First-principles data

Task: estimate the r2SCAN+rVV10 result for the reaction Y-O + NH3 → Y-NH2 + H-O of one molecule with one Y-O bond in Y2O3 (amorphous) (at one 2.33 Å bond picked for a low product, with the attacked Y bonded to 7 O, and the leaving O to 4 Y at angles of 103°, 132° and 139° to the bond, before the molecule comes) (remark: a learned potential made the glass).
Answer: attacked-Y Bader charge 2.25 e and Bader charge q(O) of the leaving atom -1.43 e